DFT results

NbMoN (P4/nmm), (001) plane strained biaxially by +2% by DFT-HSE06 -> density of states within about 0.2 eV of the Fermi level 0.288 states/eV per atom, energy relative to the unstrained cell 20.04 meV/atom, mean in-plane stress, positive in tension 13.04 GPa
Zn3TiRh4 (P4/mmm) by DFT-r2SCAN -> density of states within about 0.2 eV of the Fermi level 0.344 states/eV per atom
Sc2Ti3Ir (R-3m) by LDA (VWN) -> density of states within about 0.2 eV of the Fermi level 2.264 states/eV per atom, spin polarisation near the Fermi level 2.42 %, largest spin moment on one atom 0.200 μB
Pd3FeZn2 (P4/mmm) by DFT-PBEsol -> density of states within about 0.2 eV of the Fermi level 0.456 states/eV per atom, spin polarisation near the Fermi level -50.43 %, shear modulus (Hill average) 69.95 GPa, Young's modulus (Hill average) 185.2 GPa, elastic constant C11 275.7 GPa, elastic constant C12 99.01 GPa
ZrZn2Si (P4/mmm), cell parameters taken from TiZn2Si by DFT (LDA) -> density of states within about 0.2 eV of the Fermi level 0.232 states/eV per atom, mean Fermi velocity 8.640 10⁵ m/s
CaMgAgLa (F-43m) by DFT-PBEsol -> density of states within about 0.2 eV of the Fermi level 0.779 states/eV per atom, mean Fermi velocity 3.473 10⁵ m/s, shear modulus (Hill average) 19.11 GPa, Young's modulus (Hill average) 49.52 GPa, elastic constant C11 57.91 GPa, elastic constant C12 31.70 GPa
BaZn2GaSi (I4mm) by LDA (VWN) -> density of states within about 0.2 eV of the Fermi level 0.327 states/eV per atom
CaLaNi2Si4 (Amm2), (100) plane strained biaxially by +3% by DFT-PBEsol -> density of states within about 0.2 eV of the Fermi level 0.437 states/eV per atom, energy relative to the unstrained cell 17.69 meV/atom, mean in-plane stress, positive in tension 5.309 GPa